Computed values

| crystal | symmetry | theory | calculated band gap [eV] |
|---|---|---|---|
| C5H3BrOS | P21/c | HSE06+D3 | 3.53 |